{"formula": "I4/mmm SnF4(001)/I-42d CuAlTe2(110) junction", "xc": "r2SCAN+rVV10 with HSE06 band edges", "VBM of SnF4 relative to CuAlTe2 [eV]": -4.76, "CBM of SnF4 relative to CuAlTe2 [eV]": -1.33}
{"formula": "F-43m CdS(100) on I-4 ZnAl2Te4(100)", "xc": "r2SCAN+rVV10 with HSE06 band edges", "VBM of CdS relative to ZnAl2Te4 [eV]": -1.13, "CBM of CdS relative to ZnAl2Te4 [eV]": -1.21}
{"formula": "I-42d MgGeP2(100) on I-42d ZnSiAs2(100), fit 3", "xc": "hybrid DFT (HSE06)", "remark": "not checked against measurements", "VBM of MgGeP2 relative to ZnSiAs2 [eV]": -0.67, "CBM of MgGeP2 relative to ZnSiAs2 [eV]": -0.28}
{"formula": "P-3m1 CaMg2N2(0001)/R-3m KTbS2(0001) junction", "xc": "r2SCAN+rVV10 with HSE06 band edges", "remark": "4f levels left out", "VBM of CaMg2N2 relative to KTbS2 [eV]": -0.52, "CBM of CaMg2N2 relative to KTbS2 [eV]": -0.36}
{"formula": "P63mc BeO(0001)A/Pnma YFeO3(110) junction", "xc": "r2SCAN+rVV10 with HSE06 band edges", "VBM of BeO relative to YFeO3 [eV]": -3.18, "CBM of BeO relative to YFeO3 [eV]": 2.78}
{"formula": "F-43m GaP(100)/I-42d ZnGeAs2(100) junction, fit 3", "xc": "r2SCAN+rVV10", "remark": "not checked against measurements", "VBM of GaP relative to ZnGeAs2 [eV]": -0.56, "CBM of GaP relative to ZnGeAs2 [eV]": 0.63}
{"formula": "Fm-3m CeO2(110) on Fm-3m KH(110)", "xc": "r2SCAN+rVV10 with HSE06 band edges", "VBM of CeO2 relative to KH [eV]": -1.36, "CBM of CeO2 relative to KH [eV]": -2.39}
{"formula": "F-43m TaRuSb(110)/F-43m SiGe(110) junction", "xc": "r2SCAN+rVV10 with HSE06 band edges", "VBM of TaRuSb relative to SiGe [eV]": -0.66, "CBM of TaRuSb relative to SiGe [eV]": -0.42}
{"formula": "I4/mcm SrS2(112)/R-3m RbHoS2(10-14) junction", "xc": "r2SCAN+rVV10 with HSE06 band edges", "remark": "4f levels left out", "VBM of SrS2 relative to RbHoS2 [eV]": 1.05, "CBM of SrS2 relative to RbHoS2 [eV]": 0.27}
{"formula": "F-43m ZnSe(110)/Fm-3m Na2O(110) junction", "xc": "r2SCAN+rVV10 with HSE06 band edges", "VBM of ZnSe relative to Na2O [eV]": 1.91, "CBM of ZnSe relative to Na2O [eV]": 0.66}
{"formula": "F-43m AlP(111)A/P-3m1 Pr2O3(0001) junction", "xc": "r2SCAN+rVV10 with HSE06 band edges", "remark": "4f levels left out", "VBM of AlP relative to Pr2O3 [eV]": 2.49, "CBM of AlP relative to Pr2O3 [eV]": -0.44}
{"formula": "I-42d AgInTe2(001)/P-4m2 CdZnTe2(001) [zincblende (100)] junction, fit 4", "xc": "r2SCAN+rVV10 with dielectric-dependent hybrid r2SCAN band edges", "remark": "not checked against measurements", "VBM of AgInTe2 relative to CdZnTe2 [eV]": 0.34, "CBM of AgInTe2 relative to CdZnTe2 [eV]": -0.55}
{"formula": "P63/m Si3N4(10-10)/R-3m SnSb2Te4(0001) junction", "xc": "r2SCAN+rVV10 with HSE06 band edges", "VBM of Si3N4 relative to SnSb2Te4 [eV]": -1.88, "CBM of Si3N4 relative to SnSb2Te4 [eV]": 3.70}
{"formula": "P-4m2 InGaP2(100) [zincblende (110)]/F-43m GaAs(110) junction", "measured": "the interface of GaAs with In0.5Ga0.5P: conduction band offset 0.12 eV (In0.5Ga0.5P's edge is the higher); the interface of In0.5Ga0.5P with GaAs: valence band offset 0.24 eV (in size, capacitance profiling)", "xc": "r2SCAN+rVV10 with dielectric-dependent hybrid r2SCAN band edges", "remark": "not checked against measurements", "VBM of InGaP2 relative to GaAs [eV]": -0.37, "CBM of InGaP2 relative to GaAs [eV]": 0.17}
{"formula": "Cmce BaB2Se6(001) on Fm-3m Cs2TeCl6(100)", "xc": "r2SCAN+rVV10 with HSE06 band edges", "VBM of BaB2Se6 relative to Cs2TeCl6 [eV]": 0.29, "CBM of BaB2Se6 relative to Cs2TeCl6 [eV]": -0.31}
{"formula": "Pnnm InS(101)/R-3m B6As(01-12) junction", "xc": "r2SCAN+rVV10 with HSE06 band edges", "VBM of InS relative to B6As [eV]": 0.29, "CBM of InS relative to B6As [eV]": -1.21}
{"formula": "P-3m1 CaMg2Sb2(0001)/R-3m Ba3Nb2O8(0001) junction", "xc": "r2SCAN+rVV10 with HSE06 band edges", "VBM of CaMg2Sb2 relative to Ba3Nb2O8 [eV]": 3.95, "CBM of CaMg2Sb2 relative to Ba3Nb2O8 [eV]": -1.07}
{"formula": "Ia-3 Dy2O3(110)/Ia-3 Lu2O3(110) junction", "xc": "r2SCAN+rVV10 with HSE06 band edges", "remark": "4f levels left out", "VBM of Dy2O3 relative to Lu2O3 [eV]": -0.20, "CBM of Dy2O3 relative to Lu2O3 [eV]": -0.42}
{"formula": "I4/mmm Ba2ZnN2(001)/P4/nmm ThOTe(001) junction", "xc": "r2SCAN+rVV10 with HSE06 band edges", "VBM of Ba2ZnN2 relative to ThOTe [eV]": 0.44, "CBM of Ba2ZnN2 relative to ThOTe [eV]": 1.08}
{"formula": "P4/nmm BiOF(001) on P21/m HfSe3(001)", "xc": "r2SCAN+rVV10 with HSE06 band edges", "VBM of BiOF relative to HfSe3 [eV]": -1.56}
{"formula": "F-43m ZnTe(110)/P-4m2 InGaAs2(100) [zincblende (110)] junction, fit 3", "xc": "r2SCAN+rVV10", "remark": "this method missed its lab check", "VBM of ZnTe relative to InGaAs2 [eV]": -0.17, "CBM of ZnTe relative to InGaAs2 [eV]": 1.18}
{"formula": "I4mm BaSrTi2O6(100) [perovskite (110)] on F-43m DyNiSb(110)", "xc": "r2SCAN+rVV10 with HSE06 band edges", "remark": "4f levels left out", "VBM of BaSrTi2O6 relative to DyNiSb [eV]": -3.11, "CBM of BaSrTi2O6 relative to DyNiSb [eV]": -0.24}
{"formula": "P-4m2 Si3Ge(112) [diamond structure (110)] on P2/c GdTaO4(001)", "xc": "r2SCAN+rVV10 with HSE06 band edges", "remark": "4f levels left out", "VBM of Si3Ge relative to GdTaO4 [eV]": 4.07, "CBM of Si3Ge relative to GdTaO4 [eV]": -0.71}
{"formula": "I4/mmm K2MgH4(001)/P-3m1 Nd2O2S(01-11) junction", "xc": "r2SCAN+rVV10 with HSE06 band edges", "remark": "4f levels left out", "VBM of K2MgH4 relative to Nd2O2S [eV]": 0.54, "CBM of K2MgH4 relative to Nd2O2S [eV]": 1.25}